Calculated properties

## amorphous SiO2 with 4.1×10¹⁴ OH/cm², tricarbonyl(trimethylenemethane)ruthenium adsorbed on a full inhibitor layer of butylphosphonic acid (bound by BuPO3H2 + OH* → PC4H10O3* + H2O; 3.4 per nm²), 1.45 nm² cell, gas at 10 Pa
transition-state theory on optB88-vdW//r2SCAN+rVV10 results
remark: not checked against measurements; one patch of a glass that a learned potential made; the slab has a lower form; with estimated vibrations
log10 θeq of the intact molecule at 250 °C, neglecting reactions: -6.2